Compound  Space group  System  Method  Result
Cu2NF  P-4m2  +1.5% biaxial strain in the (001) plane  GGA-PBE  strain along the (001) plane normal -1.047 %
Sc₂Mn₁₂GaGe₁₁  P6̄m2, #187  -  GGA-PBE  cell volume per atom 14.2 Å³/atom